First-principles data

Ag impurity at the (10$\bar{1}$3) symmetric tilt boundary with [1$\bar{2}$10] tilt axis in hexagonal close-packed Ru, one segregated atom for every 0.67 nm² of boundary / RPBE (remark: the same calculation in r2SCAN missed its lab check) / min E$_{seg}$ vs. substitutional solute in bulk Ru (E$_{seg}$ < 0: segregation favored) -0.71 eV
Ag at the Ru(0001)/O-terminated α-quartz SiO$_{2}$(0001) coincidence interface, 1 solute per 0.82 nm², 13:4 surface unit cell match, twist angle 13.9°, SiO$_{2}$ strain -0.9% and -0.9% / PBEsol (remark: not checked against measurements; an idealized interface, with no sites tried inside the SiO2) / min E$_{seg}$ vs. substitutional solute in bulk Ru (E$_{seg}$ < 0: segregation favored) -1.51 eV
Au at the Ru(0001)/TiN(111) coincidence interface with Ti-terminated TiN, 1 solute per 1.01 nm², 16:13 surface unit cell match, twist angle 13.9°, TiN strain 0.3% and 0.3% / RPBE (remark: not checked against measurements; an idealized interface, with no sites tried inside the TiN) / min E$_{seg}$ vs. substitutional solute in bulk Ru (E$_{seg}$ < 0: segregation favored) -0.88 eV